compound  space group  functional  result
Y3Pd2Ag2  Cmmm  DFT (r2SCAN)  plasma frequency 4.15 eV; root mean square (RMS) electron velocity on the Fermi surface 4.83 ×10⁵ m/s; resistivity–mean free path product (ρλ) 14.9 ×10⁻¹⁶ Ω m²; minimum plasma frequency 3.55 eV; maximum plasma frequency 4.62 eV; ρλ product along the best axis 12.0 ×10⁻¹⁶ Ω m²
Ba2Ag3In  Cm  DFT (r2SCAN)  plasma frequency 2.28 eV; root mean square (RMS) electron velocity on the Fermi surface 3.60 ×10⁵ m/s; resistivity–mean free path product (ρλ) 38.5 ×10⁻¹⁶ Ω m²; minimum plasma frequency 1.77 eV; maximum plasma frequency 2.78 eV; ρλ product along the best axis 31.9 ×10⁻¹⁶ Ω m²
Rh9PdPt2  P4/mmm  DFT (r2SCAN)  plasma frequency 7.38 eV; root mean square (RMS) electron velocity on the Fermi surface 4.49 ×10⁵ m/s; resistivity–mean free path product (ρλ) 4.46 ×10⁻¹⁶ Ω m²; minimum plasma frequency 7.05 eV; maximum plasma frequency 7.54 eV; ρλ product along the best axis 4.25 ×10⁻¹⁶ Ω m²
AuCu3-type ThSn3  Pm-3m  DFT (r2SCAN)  plasma frequency 7.13 eV; root mean square (RMS) electron velocity on the Fermi surface 8.56 ×10⁵ m/s; resistivity–mean free path product (ρλ) 8.84 ×10⁻¹⁶ Ω m²